W in place of Sc at the Σ11 (113)[1-10] symmetric tilt boundary of an L1_2 Al3Sc bicrystal, A = 1.11 nm² per solute; PBEsol (remark: not checked against measurements); segregation energy at the most stable site, relative to a substitutional site in bulk Al3Sc (negative = favorable segregation): -0.81 eV